First-principles data

YPd3Al2 (P6/mmm) | r2SCAN meta-GGA | bulk resistivity times mean free path along the axis where the product is largest: 17.9 ×10⁻¹⁶ Ω m²
Sc$_{5}$Ga$_{2}$Ge (I4/mcm) | r2SCAN meta-GGA | mean Bader atomic volume of scandium: 13.7 Å³ | mean Bader atomic volume of gallium: 28.7 Å³ | mean Bader atomic volume of germanium: 35.6 Å³